Within r²SCAN-D4//ωB97X-D3(BJ), the gas-phase dissociative electron attachment e⁻ + Ge(vinyl)4 → Ge(vinyl)3 + C2H3⁻ (remark: not checked against measurements) is found to have a thermodynamic threshold (T = 0 K) of 2.81 eV.
Within r²SCAN-D4//ωB97X-D3(BJ), the gas-phase dissociative electron attachment e⁻ + phenol → C6H5O⁻ (SMILES Oc1[c]cccc1) + H (remark: not checked against measurements) is found to have a thermodynamic threshold (T = 0 K) of 3.11 eV.
the gas-phase dissociative ionization e⁻ + SiMeBr2 → SiBr2⁺ + CH3 + 2 e⁻ was studied in ωB97M-V//ωB97X-D3(BJ) (remark: not checked against measurements), where its thermodynamic threshold (T = 0 K) equals 11.22 eV.
the formation of the SnH⁺/O⁻ ion pair in electron collisions with free Sn(O)H molecules was studied in B2GP-PLYP-D3(BJ)//ωB97X-D3(BJ) (remark: not checked against measurements), where its thermodynamic threshold (T = 0 K) equals 9.31 eV.
Within r²SCAN-D4//ωB97X-D3(BJ), the Cl-loss channel forming ZrCl2⁻ in DEA to gaseous ZrCl3 (remark: not checked against measurements) is found to have a thermodynamic threshold (T = 0 K) of 3.96 eV.
the gas-phase dissociative electron attachment e⁻ + GeH2(NHMe2) → GeH2⁻ + HNMe2 was studied in r²SCAN-D4//ωB97X-D3(BJ) (remark: not checked against measurements), where its thermodynamic threshold (T = 0 K) equals 0.02 eV.
Within PBE0-D3(BJ)//ωB97X-D3(BJ), GeI2⁺ formation from gas-phase GeOI2 (e⁻ + GeOI2 → GeI2⁺ + O + 2e⁻) (remark: not checked against measurements) is found to have a thermodynamic threshold (T = 0 K) of 12.27 eV.
the gas-phase dissociative electron attachment e⁻ + IrCl3Br → IrCl3 + Br⁻ was studied in ωB97M-V//ωB97X-D3(BJ) (remark: not checked against measurements; a ground state's spin is unsure), where its thermodynamic threshold (T = 0 K) equals -1.71 eV.
Within CCSD(T)//ωB97X-D3(BJ), dissociative electron attachment to gas-phase MoOCl(NH2) producing MoOCl⁻ and NH2 (remark: not checked against measurements; some of this molecule's thresholds have a large triples correction; a ground state's spin is unsure) is found to have a thermodynamic threshold (T = 0 K) of 2.17 eV.
Within B2GP-PLYP-D3(BJ)//ωB97X-D3(BJ), the gas-phase dissociative ionization e⁻ + BF(NH2) → B(NH2) + F⁺ + 2 e⁻ (remark: not checked against measurements) is found to have a thermodynamic threshold (T = 0 K) of 23.01 eV.
the appearance of Cl⁺ from gaseous TaCl3I under electron impact (co-products: TaCl2I + 2 e⁻) was studied in PBE0-D3(BJ)//ωB97X-D3(BJ) (remark: not checked against measurements; a ground state's spin is unsure), where its thermodynamic threshold (T = 0 K) equals 17.42 eV.
Within CCSD(T)//ωB97X-D3(BJ), the formation of the ZrCl3⁺/H⁻ ion pair in electron collisions with free ZrHCl3 molecules (remark: not checked against measurements) is found to have a thermodynamic threshold (T = 0 K) of 10.09 eV.
Within PBE0-D3(BJ)//ωB97X-D3(BJ), the gas-phase dissociative electron attachment e⁻ + SiH2(iBu) → SiH(iBu)⁻ + H (remark: not checked against measurements) is found to have a thermodynamic threshold (T = 0 K) of 2.02 eV.
the gas-phase ion-pair formation e⁻ + AlH2(hmds) → AlH(hmds)⁺ (rearranged) + H⁻ + e⁻ (hmds: bis(trimethylsilyl)amido) was studied in B2GP-PLYP-D3(BJ)//ωB97X-D3(BJ) (remark: not checked against measurements), where its thermodynamic threshold (T = 0 K) equals 8.63 eV.
Within B2GP-PLYP-D3(BJ)//ωB97X-D3(BJ), the gas-phase dissociative ionization e⁻ + TaCl5(NH3) → TaCl5⁺ + NH3 + 2 e⁻ (remark: not checked against measurements) is found to have a thermodynamic threshold (T = 0 K) of 11.47 eV.
the gas-phase dissociative ionization e⁻ + ZrCl(NMe2) → Zr(NMe2)⁺ (rearranged) + Cl + 2 e⁻ was studied in ωB97M-V//ωB97X-D3(BJ) (remark: not checked against measurements; a ground state's spin is unsure), where its thermodynamic threshold (T = 0 K) equals 10.92 eV.
Within ωB97M-V//ωB97X-D3(BJ), the gas-phase dissociative ionization e⁻ + Si(vinyl)Cl2 → Si(vinyl)Cl + Cl⁺ + 2 e⁻ (remark: not checked against measurements) is found to have a thermodynamic threshold (T = 0 K) of 16.11 eV.
the gas-phase dissociative electron attachment e⁻ + WOCl4(OMe2) → WCl4(OMe2) + O⁻ was studied in PBE0-D3(BJ)//ωB97X-D3(BJ) (remark: not checked against measurements), where its thermodynamic threshold (T = 0 K) equals 4.44 eV.
Within PBE0-D3(BJ)//ωB97X-D3(BJ), the gas-phase dissociative ionization e⁻ + GeH2(NMe3) → GeH2⁺ (as loosely held pieces) + NMe3 + 2 e⁻ (remark: not checked against measurements) is found to have a thermodynamic threshold (T = 0 K) of 10.01 eV.
the dissociative attachment process e + CF3CH2CHF2 → F⁻ + CF3CH2CHF in the gas phase (parent molecule: 1,1,1,3,3-pentafluoropropane) was studied in ωB97M-V//ωB97X-D3(BJ) (remark: not checked against measurements), where its thermodynamic threshold (T = 0 K) equals 1.77 eV.
Within B2GP-PLYP-D3(BJ)//ωB97X-D3(BJ), the gas-phase dissociative ionization e⁻ + Si(NH2)(NMe2)3 → Si(NH2)(NMe2)2⁺ + NMe2 + 2 e⁻ (remark: not checked against measurements) is found to have a thermodynamic threshold (T = 0 K) of 9.14 eV.
Within PBE0-D3(BJ)//ωB97X-D3(BJ), ion-pair production in the gas phase (e + GaF(OH)2 → GaF(OH)⁺ + OH⁻ + e) (remark: not checked against measurements) is found to have a thermodynamic threshold (T = 0 K) of 11.06 eV.
the dissociative attachment process e + TiBr4 → Br⁻ + TiBr3 in the gas phase was studied in B2GP-PLYP-D3(BJ)//ωB97X-D3(BJ) (remark: not checked against measurements), where its thermodynamic threshold (T = 0 K) equals 0.31 eV.
the gas-phase dissociative ionization e⁻ + SiH3(nPr) → SiH2(nPr) + H⁺ + 2 e⁻ was studied in CCSD(T)//ωB97X-D3(BJ) (remark: not checked against measurements), where its thermodynamic threshold (T = 0 K) equals 17.53 eV.